Calculated properties

| Compound | Space group | System | Theory | Remark | Result |
|---|---|---|---|---|---|
| a-In–Ga–Zn–O with cation ratio In:Ga:Zn = 5:1:3 | - | In atom (bonded to 5 O; 3.86 Å from the defect) at an O vacancy (charge +2; the missing O was bonded to 2 In and 1 Ga; nearest metals In at 1.4 Å, In at 2.5 Å, Zn at 2.9 Å, Ga at 3.0 Å and Zn at 3.3 Å) | HSE06 on r²SCAN geometries | such values missed their lab check, which had only other elements; a learned potential made the glass; includes a lasting rearrangement of the glass | ¹¹⁵In quadrupolar coupling constant C_Q 264 MHz |
| the reaction MoF5* + H* → MoF4* + HF* on Si-terminated Mo5Si3(110) | - | - | RPBE//rev-vdW-DF2 | a much lower path may exist | activation energy relative to the separately adsorbed reactants 2.31 eV |
| CoSi | P213 | free-standing 0.62 nm thick (110) film, 12 atomic layers, both faces Si-terminated and cut 0.58 Å above the next Co/Si layer, with 3.7 H atoms/nm² adsorbed in an ordered layer on the top face, 300 K, current along [001] | RPBE on rescaled r²SCAN geometries | not checked against measurements; functionals differ widely on its moments | ballistic conductance normalised to width 2.43 G₀/nm; Sharvin conductance per unit cross section GSh/A 0.300 ×10¹⁵ S/m²; specific ballistic conductance (G/A) divided by its bulk value 3.97; relative conductivity σ/σ_bulk (constant-τ approximation, same τ for both) 4.34; relative contribution of the majority spin channel to the total ballistic conductance 59 %; ballistic conductance normalized to the clean-film value in the same crystallographic direction 0.840 |
| reaction PtO(Cp)* → PtO* + (Cp)* on Pt(111) | - | - | harmonic transition-state theory on r²SCAN+rVV10//rev-vdW-DF2 | the same calculation in rev-vdW-DF2 missed its lab check on barriers | base-10 logarithm of the per-site reverse rate constant in s⁻¹ at 300 °C and unit coverages 5.5 |
| reactant complex of the gas-phase abstraction Ru(cymene)(chd) + CH3 → Ru(cyclo[C(C(CH3)2)CHCHC(CH3)CHCH])(chd) + CH4 | - | doublet; chd: 1,3-cyclohexadiene, cymene: p-cymene | ωB97X-D3(BJ) | - | S − ΣS(free reactants) at 298 K, 1 bar -102.7 J/(mol K); Hirshfeld group charge Q of the atoms originating from the first reactant -0.01 e; fragment spin population of reactant 1 0.03 |
| the reaction Ru(Me-amd)2(CO)2* → Ru(Me-amd)(CO)2* + Me-amd* on Ru(0001) precovered with 5.7 NH per nm² | - | 1.59 nm² cell, Me-amd: N,N'-dimethylacetamidinate | RPBE//rev-vdW-DF2 | - | apparent activation energy relative to the gas-phase reactant 1.51 eV |
| zinc-blende gallium monophosphide | - | Te_P–N_P complex, charge +1, Cs symmetry, local vibrational mode: the highest of 3, mainly a stretch of Ga-N | r2SCAN | - | isotopic shift in harmonic frequency on replacing the defect's ¹⁴N with ¹⁵N -16.0 cm⁻¹ |
| gas-phase ligand exchange SiH3N(CH3)2 + Si(CH3)3(N(CH3)2) → SiH2(N(CH3)2)2 + SiH(CH3)3 | - | - | transition-state theory with Eckart tunneling on ωB97M-V//ωB97X-D3(BJ) | not checked against measurements; part of the path wasn't followed, so the barrier may be higher | base-10 logarithm of the limiting high-pressure rate constant k∞ in cm³ molecule⁻¹ s⁻¹ at 100 °C -32.2; base-10 logarithm of the limiting high-pressure rate constant k∞ in cm³ molecule⁻¹ s⁻¹ at 200 °C -29.0; base-10 logarithm of the limiting high-pressure rate constant k∞ in cm³ molecule⁻¹ s⁻¹ at 300 °C -26.9; base-10 logarithm of the limiting high-pressure rate constant k∞ in cm³ molecule⁻¹ s⁻¹ at 400 °C -25.5 |